Calculated properties

- MgO in Fm-3m, B on Mg's site next to F on O's site, charge -1, spin 1/2, about Cs symmetry, nucleus: Mg with 5 O at 2.02 to 2.42 Å and 1 B at 2.25 Å, 2.25 Å from the atom with the most spin: DFT-HSE06 (remark: the isotropic part lacks core polarization) A_iso(²⁵Mg) -49.7 MHz, anisotropic ²⁵Mg hyperfine coupling constant b (A∥ = a + 2b) -2.38 MHz